We ran r²SCAN on BaNiSi₃ (space group No. 107) and found that its magnetization M is 0.00 Bohr magnetons per atom.

When XeCl₂ (xenon dichloride) (space group No. 13) is calculated with r²SCAN+D3, the magnetization M is 0.00 Bohr magnetons per atom.

We ran r²SCAN on Ag₇Sn (space group No. 225) and found that its magnetization M is 0.00 Bohr magnetons per atom.

We ran r²SCAN on LaRu₂CP (space group No. 63) and found that its magnetization M is 0.00 Bohr magnetons per atom.

When BiInS₃ (space group No. 160) is calculated with rev-vdW-DF2, the magnetization M is 0.00 Bohr magnetons per atom.

When β-rubidium oxalate is calculated with HSE06, the magnetization M is 0.00 Bohr magnetons per atom.

We ran r²SCAN on YCoNi2B2 (space group Cmmm) and found that its magnetization M is 0.00 Bohr magnetons per atom.

When Tl4HSCl3 (space group R3m) is calculated with r²SCAN+rVV10, the magnetization M is 0.00 Bohr magnetons per atom.